Compound; Symmetry; System; Functional; Remark; Result; measured
CaPd2SiP (100) surface; I4mm, No. 107; 6.2-Å-thick slab; DFT-PBEsol; -; mean density of states in a window of roughly ±0.2 eV centred on E_F 0.503 states/eV per atom; -
In3Ga4AsSb6; P1, No. 1; neutral Ga_In (site 3 of 3), 28 atoms per supercell, pure elements as reference; DFT (r2SCAN); -; formation energy -0.03 eV; -
AlB2-type magnesium diboride; -; -; hybrid DFT (HSE06); -; calculated E_g 0.00 eV; band gap = 0 eV (a metal, no gap)
ScNi5Al4; P4/mmm, No. 123; Mn_Ni (14-fold site), site fraction 1/20; DFT-PBEsol; -; mean density of states in a window of roughly ±0.4 eV centred on E_F 0.507 states/eV per atom; -
GdPd4In; F-43m, No. 216; -; hybrid DFT (HSE06); -; calculated E_g 0.00 eV; -
MgIrP; P21/c, No. 14; -; DFT (r2SCAN); -; mean density of states in a window of roughly ±0.4 eV centred on E_F 0.199 states/eV per atom; -
Cd3S2Te; P3m1; (11-20) surface, 6.4 Å film; vdW-DF-cx; -; ionisation energy 5.63 eV; -
Sr2SnBiO6; Fm-3m; -; OFR2; -; cell volume per atom 14.8 Å^3/atom; -
Mg2SiO4; P-3m1; Nb substituting for Si, 1 in 6; mBEEF; doubtful: it includes the strain energy of another functional's geometry; ΔE_sub 3.13 eV; -
V3Cr4; R-3, No. 148; -; DFT-PBEsol; -; mean density of states in a window of roughly ±0.4 eV centred on E_F 0.831 states/eV per atom; -
Pd3Au3Cu2; Immm; (100) surface, 7.8 Å film; HSE12; -; mean density of states in a window of roughly ±0.2 eV centred on E_F 0.232 states/eV per atom; -
In2Al2NP3; Pmm2, No. 25; neutral Vac_Al, 32 atoms per supercell; r2SCAN+rVV10; doubtful: the moment doesn't fit the electron count, so bands are partly filled on this k-mesh; "M_tot per cell 2.554 μB; largest atomic spin magnetic moment 0.382 μB"; -
ZrNbW4; F-43m, No. 216; Sc_Zr, site fraction 1/4; hybrid DFT (HSE06); -; ΔE_sub 0.23 eV; -
GaGe2Sb; I-42d, No. 122; -; PET-OMat-S (machine-learned potential); -; "C44 35.80 GPa; VRH Poisson's ratio 0.245; Vickers hardness (empirical model) 4.209 GPa; speed of sound (longitudinal, polycrystalline) 4.007 km/s; aggregate shear-wave velocity V_S 2.330 km/s; elastic Debye temperature θ_D 255.8 K"; -
Sn3Ge4C (11-20) surface; P3m1, No. 156; 6.1-Å-thick slab; WC; doubtful; mean density of states in a window of roughly ±0.2 eV centred on E_F 0.247 states/eV per atom; -
Zr3Pd4P4; Immm, No. 71; neutral P_i, 33 atoms per supercell; hybrid DFT (HSE06); doubtful: the cell, or its vacuum, may be too small for this result; mean density of states in a window of roughly ±0.4 eV centred on E_F 0.281 states/eV per atom; -
BaCdOSe; P63mc, No. 186; Al_Cd, site fraction 1/8; DFT (r2SCAN); -; ΔE_sub -0.67 eV; -
WV2O6; P42/mnm; N substituting for O (site 2 of 2), 4.17% N; hybrid DFT (HSE06); doubtful: the cell isn't fully relaxed; "mean density of states in a window of roughly ±0.4 eV centred on E_F 0.000 states/eV per atom; M_tot per cell 15 μB; largest atomic spin magnetic moment 1.664 μB"; -
ordered Hf0.5Zr0.5SeTe; P-3m1, No. 164; Sb_Se (next to 3 Hf), site fraction 1/16; HSE06+D3(BJ); -; mean density of states in a window of roughly ±0.4 eV centred on E_F 0.131 states/eV per atom; -
In3Ga3AlAs7; Cm; Fe substituting for Ga (site 2 of 3), 1 in 9; r2SCAN+rVV10; -; ΔE_sub 1.58 eV; -
Tl2GeF6; Fm-3m; (110) surface, 6.0 Å film; DFT-PBEsol; -; electron affinity 2.98 eV; -
BeCdSe2; Pna21; (010) surface, 11.9 Å film; hybrid DFT (HSE06); -; surface energy σ 0.32 J m⁻²; -
K5AuCl4; C2/m; (010) surface, 4.4 Å film; optPBE-vdW; -; electron affinity 1.98 eV; -
TiNbWAl; P4mm, No. 99; -; DFT-PBEsol; -; "C13 123.7 GPa; C33 230.2 GPa; C44 81.86 GPa; VRH Poisson's ratio 0.306; speed of sound (longitudinal, polycrystalline) 5.482 km/s; aggregate shear-wave velocity V_S 2.897 km/s"; -
CaHfIr (100) surface; P4/nmm, No. 129; 6.7-Å-thick slab; PET-OMat-S (machine-learned potential); -; surface energy σ 1.14 J m⁻²; -
ordered In0.6Ga0.4As0.8Sb0.2 (010) surface; Cm, No. 8; 6.4-Å-thick slab; DFT (LDA); doubtful: it includes the strain energy of another functional's geometry; surface energy σ 0.70 J m⁻²; -
Cs2K2ZnSb2; R-3m, No. 166; -; SevenNet-0 (machine-learned potential); -; "C44 4.60 GPa; VRH Poisson's ratio 0.229; speed of sound (longitudinal, polycrystalline) 2.053 km/s; aggregate shear-wave velocity V_S 1.218 km/s; elastic Debye temperature θ_D 108.8 K"; -
Lu2MoO6; I-42m, No. 121; -; mBEEF; doubtful: it includes the strain energy of another functional's geometry; E_f -3.14 eV per atom; -
Cd4MnS4Se (100) surface; I-4, No. 82; 9.2-Å-thick slab; DFT-PBEsol; -; electron affinity 4.26 eV; -
ZrSnO4; I-4m2; (100) surface, 7.9 Å film; DFT (r2SCAN); -; ionisation energy 7.20 eV; -
Rb2TaCl6 (111) surface; Fm-3m, No. 225; 5.7-Å-thick slab; DFT (r2SCAN); -; surface energy σ 0.09 J m⁻²; -
Sn2PbTeO4Br2; Amm2, No. 38; -; DFT (r2SCAN); -; conduction-band effective mass 0.55 m0; -